First-principles data

DFT-r2SCAN run on Sr2IrTaO6 (#14), (10-1) surface finished: surface energy per unit area = 1.60 J/m^2
r²SCAN+rVV10 run on HfSe2Cl2 (#12), (101) surface finished: surface energy per unit area = 0.27 J/m^2